First-principles data

[ωB97M-V/SMD//B3LYP-D4] OH⁻ attack on a Si(OH)₃-OSi(OH)F₂ cluster representing SiO₂ with Si–O bond rupture in aqueous medium, microsolvated by 3 extra waters, 1 mol/L etchant, associative route (remark: this method missed its lab check): largest free energy barrier at 25 °C measured from the reactants or any preceding minimum = 69.7 kJ/mol, lg(k/s⁻¹) per bond from Eyring theory at 25 °C and c(etchant) = 1 mol/L = 0.6, dilute-limit log k at 25 °C (k = second-order Eyring rate constant per bond in M⁻¹ s⁻¹) = 9.6
[LC-ωPBE-D3(BJ)/SMD//B3LYP-D4] the aqueous cleavage of the Si-O bond of SiF3-OAs(OH)2 (a cluster model of arsenic-doped oxide) by water (helped by H3PO4), 3 further explicit waters, etchant at 1 mol/L, associative path (remark: this method missed its lab check): largest free energy barrier at 25 °C measured from the reactants or any preceding minimum = 29.7 kJ/mol, lg(k/s⁻¹) per bond from Eyring theory at 25 °C and c(etchant) = 1 mol/L = 7.6
[PBE0-D3(BJ)/SMD//B3LYP-D4] Si–Si bond oxidation in SiHF₂-SiH₃ (Si cluster model) by aqueous HO₂⁻, 3 further explicit waters, etchant at 1 mol/L, a second alternative to the lowest path found, multistep oxidation (remark: this method missed its lab check; rough, as a constrained structure stands in for a saddle): largest free energy barrier at 25 °C measured from the reactants or any preceding minimum = 68.6 kJ/mol
[ωB97M-V/C-PCM//B3LYP-D4] Ga-As bond breaking by acid hydrolysis (H₃O⁺, aqueous) in the GaCl₂(H₂O)-AsH₂ cluster model of GaAs, reactants plus 3 explicit H2O, etchant conc. 1 M, hydrolysis route (remark: this method missed its lab check; the metal has fewer neighbors than in many solids, so may react far more easily than its film; the metal may hold too few waters; ωB97M-V's barriers on metals are below measured ones): largest free energy barrier at 25 °C measured from the reactants or any preceding minimum = 75.8 kJ/mol, lg(k/s⁻¹) per bond from Eyring theory at 25 °C and c(etchant) = 1 mol/L = -0.5
[DLPNO-CCSD(T)/CBS//B3LYP-D4 plus ωB97M-V/SMD solvation] aqueous cleavage of the Si-Si bond of Si(SiH3)(CH3)(OH)-SiH3 (a cluster model of silicon with carbon) by water, alternative direct route with no adduct rather than the lowest route found, in neat water with 3 additional explicit waters (remark: this method missed its lab check): largest free energy barrier at 25 °C measured from the reactants or any preceding minimum = 121.0 kJ/mol
[DLPNO-CCSD(T)/CBS//B3LYP-D4 plus ωB97M-V/SMD solvation] the aqueous oxidation of the Si-H bond of SiF3-H by peracetic acid, 3 further explicit waters, etchant at 1 mol/L, multistep oxidation (remark: this method missed its lab check; B3LYP-D4 and ωB97M-V disagree, so the saddle may be misplaced): largest free energy barrier at 25 °C measured from the reactants or any preceding minimum = 68.2 kJ/mol, lg(k/s⁻¹) per bond from Eyring theory at 25 °C and c(etchant) = 1 mol/L = 0.9
[DLPNO-CCSD(T)/CBS//B3LYP-D4 plus ωB97M-V/SMD solvation] Ge–Si bond cleavage in GeH₃-SiH₃ (a cluster model of SiGe) by F⁻ in aqueous solution, 3 extra explicit H2O, [etchant] = 1 M, direct, adduct-free alternative to the lowest pathway found (remark: this method missed its lab check; ωB97M-V's barriers for Ge and SiGe are far above those from measured etch rates): largest free energy barrier at 25 °C measured from the reactants or any preceding minimum = 190.9 kJ/mol
[ωB97M-V/SMD//B3LYP-D4] water-induced Si-C bond scission in the Si(CH₂SiH₃)₂F-CH₂SiH₃ cluster model of SiC or SiCO in aqueous solution, associative pathway in pure water, 3 extra explicit H2O (remark: this method missed its lab check): largest free energy barrier at 25 °C measured from the reactants or any preceding minimum = 181.5 kJ/mol, log₁₀(k_TST/s⁻¹) per bond (pure H₂O, 25 °C) = -19.0
[r²SCAN-D4/SMD//B3LYP-D4] the aqueous oxidation of the Ge-H bond of GeH(GeH3)F-H (a cluster model of germanium) by HO2⁻, 3 further explicit waters, etchant at 1 mol/L, multistep oxidation (remark: this method missed its lab check; ωB97M-V's barriers for Ge and SiGe are far above those from measured etch rates): largest free energy barrier at 25 °C measured from the reactants or any preceding minimum = 67.9 kJ/mol, lg(k/s⁻¹) per bond from Eyring theory at 25 °C and c(etchant) = 1 mol/L = 0.9
[LC-ωPBE-D3(BJ)/SMD//B3LYP-D4] cleavage of the Si–Si bond in the Si cluster model SiH₂(SiH₃)-SiH₃ by aqueous HF₂⁻, 3 additional explicit waters, etchant concentration 1 mol/L, associative mechanism, alternative to the lowest-energy path located (remark: this method missed its lab check): largest free energy barrier at 25 °C measured from the reactants or any preceding minimum = 125.5 kJ/mol
[LC-ωPBE-D3(BJ)/SMD//B3LYP-D4] the aqueous cleavage of the Si-C bond of Si(CH2SiH3)F2-CH2SiH3 (a cluster model of SiC or SiCO) by water, 3 further explicit waters, in pure water, direct path with no adduct (remark: this method missed its lab check): largest free energy barrier at 25 °C measured from the reactants or any preceding minimum = 169.8 kJ/mol, log₁₀(k_TST/s⁻¹) per bond (pure H₂O, 25 °C) = -17.0
[DLPNO-CCSD(T)/CBS//B3LYP-D4 plus ωB97M-V/SMD solvation] Si–Si bond cleavage by water in the Si cluster model Si(SiH₃)₂(OH)-SiH₃ in the aqueous phase, 1 further explicit water, in pure water, direct path with no adduct (remark: this method missed its lab check): largest free energy barrier at 25 °C measured from the reactants or any preceding minimum = 145.7 kJ/mol, log₁₀(k_TST/s⁻¹) per bond (pure H₂O, 25 °C) = -12.7
[DLPNO-CCSD(T)/CBS//B3LYP-D4 plus ωB97M-V/SMD solvation] the aqueous cleavage of the Si-O bond of Si(CH3)(OH)2-OSiH3 (a cluster model of a low-k organosilicate) by HF, 3 further explicit waters, etchant at 1 mol/L, associative path (remark: this method missed its lab check): largest free energy barrier at 25 °C measured from the reactants or any preceding minimum = 80.8 kJ/mol, lg(k/s⁻¹) per bond from Eyring theory at 25 °C and c(etchant) = 1 mol/L = -1.4
[PBE0-D3(BJ)/SMD//B3LYP-D4] the aqueous cleavage of the Ga-O bond of Ga(OH)2(H2O)-OIn(OH)2(H2O) (a cluster model of an oxide of In, Ga, Zn or Sn, such as IGZO or ITO) by F⁻, 3 further explicit waters, etchant at 1 mol/L, a path on which the metal first binds the new group (remark: this method missed its lab check; the metal has fewer neighbors than in many solids, so may react far more easily than its film; the metal may hold too few waters; ωB97M-V's barriers on metals are below measured ones; forms with a further bridge, which can be much lower, were left out): largest free energy barrier at 25 °C measured from the reactants or any preceding minimum = 32.0 kJ/mol, lg(k/s⁻¹) per bond from Eyring theory at 25 °C and c(etchant) = 1 mol/L = 7.2
[r²SCAN-D4/SMD//B3LYP-D4] the aqueous cleavage of the Si-O bond of Si(OSiH3)2(CH3)-OSiH3 (a cluster model of a low-k organosilicate) by H3PO4, 3 further explicit waters, etchant at 1 mol/L, an alternative to the lowest path found, direct path with no adduct (remark: this method missed its lab check): largest free energy barrier at 25 °C measured from the reactants or any preceding minimum = 90.5 kJ/mol
[r²SCAN-D4/SMD//B3LYP-D4] Ge–H oxidation in GeH(SiH₃)(OH)–H (SiGe cluster model) by H₂O₂(aq), oxidation by a one-step mechanism, 1 mol dm⁻³ etchant, 3 explicit water molecules added (remark: this method missed its lab check; B3LYP-D4 and ωB97M-V disagree, so the saddle may be misplaced; ωB97M-V's barriers for Ge and SiGe are far above those from measured etch rates): largest free energy barrier at 25 °C measured from the reactants or any preceding minimum = 82.9 kJ/mol, lg(k/s⁻¹) per bond from Eyring theory at 25 °C and c(etchant) = 1 mol/L = -1.7
[PBE0-D3(BJ)/SMD//B3LYP-D4] the aqueous cleavage of the Ge-Ge bond of GeH(GeH3)(OH)-GeH3 (a cluster model of germanium) by HF, 3 further explicit waters, etchant at 1 mol/L, an alternative to the lowest path found, direct path with no adduct (remark: this method missed its lab check; ωB97M-V's barriers for Ge and SiGe are far above those from measured etch rates): largest free energy barrier at 25 °C measured from the reactants or any preceding minimum = 139.1 kJ/mol
[ωB97M-V/SMD//B3LYP-D4] HF-mediated Si–N bond cleavage in the Si(NHSiH₃)₂(NH₂)-NHSiH₃ cluster model of SiN_x in water, microsolvated by 3 extra waters, 1 mol/L etchant, associative route (remark: this method missed its lab check; probably overstates the barrier, as another protonated group would leave first; ωB97M-V's Si-N barriers are far below those from measured etch rates): largest free energy barrier at 25 °C measured from the reactants or any preceding minimum = 71.0 kJ/mol, lg(k/s⁻¹) per bond from Eyring theory at 25 °C and c(etchant) = 1 mol/L = 0.4, dilute-limit log k at 25 °C (k = second-order Eyring rate constant per bond in M⁻¹ s⁻¹) = 8.1
[PBE0-D3(BJ)/SMD//B3LYP-D4] OH⁻-mediated Si–O cleavage of SiF₃-OGe(OH)₃, a cluster model of oxidized SiGe, in aqueous solution, 3 additional explicit waters, etchant concentration 1 mol/L, associative mechanism, alternative to the lowest-energy path located (remark: this method missed its lab check): largest free energy barrier at 25 °C measured from the reactants or any preceding minimum = 77.7 kJ/mol
[LC-ωPBE-D3(BJ)/SMD//B3LYP-D4] Si(OH)₃-OGe(OH)₃ + HF + H₃O⁺ reaction (aqueous, Si-O cleavage, SiGe oxide cluster model), 3 more waters included explicitly, 1 mol dm⁻³ etchant with its components already associated, proceeds associatively, not by the lowest path found (remark: this method missed its lab check): largest free energy barrier at 25 °C measured from the reactants or any preceding minimum = 65.7 kJ/mol
[PBE0-D3(BJ)/SMD//B3LYP-D4] NH₃-promoted Si–C hydrolysis in water of SiF₃-CH₃ (a cluster model of low-k organosilicate glass), 3 additional explicit waters, etchant concentration 1 mol/L, associative mechanism, alternative to the lowest-energy path located (remark: this method missed its lab check): largest free energy barrier at 25 °C measured from the reactants or any preceding minimum = 141.2 kJ/mol
[r²SCAN-D4/SMD//B3LYP-D4] OH⁻ attack on a NbO(OH)₂-ONbO(OH)₂ cluster representing Nb₂O₅ with Nb–O bond rupture in aqueous medium, reactants plus 3 explicit H2O, etchant conc. 1 M, hydrolysis route (remark: this method missed its lab check; the metal has fewer neighbors than in many solids, so may react far more easily than its film; the metal may hold too few waters; ωB97M-V's barriers on metals are below measured ones; forms with a further bridge, which can be much lower, were left out): largest free energy barrier at 25 °C measured from the reactants or any preceding minimum = 51.5 kJ/mol, lg(k/s⁻¹) per bond from Eyring theory at 25 °C and c(etchant) = 1 mol/L = 3.8
[ωB97M-V/SMD//B3LYP-D4] aqueous reaction Si(OH)₃-CH₃ + H2O (Si–C cleavage, low-k organosilicate cluster model), associative pathway in pure water, 3 extra explicit H2O (remark: this method missed its lab check): largest free energy barrier at 25 °C measured from the reactants or any preceding minimum = 207.9 kJ/mol, log₁₀(k_TST/s⁻¹) per bond (pure H₂O, 25 °C) = -23.6
[LC-ωPBE-D3(BJ)/SMD//B3LYP-D4] breaking of the Si–O bond in the SiO₂ model compound SiF₃-OSiH₃ by the HO₂⁻ ion (its O–O bond remaining unbroken) under aqueous conditions, microsolvated by 3 extra waters, 1 mol/L etchant, associative route (remark: this method missed its lab check): ΔG‡ at 25 °C (maximum rise in G from the reactants or any prior on- or off-path minimum) = 56.7 kJ/mol, lg(k/s⁻¹) per bond from Eyring theory at 25 °C and c(etchant) = 1 mol/L = 2.9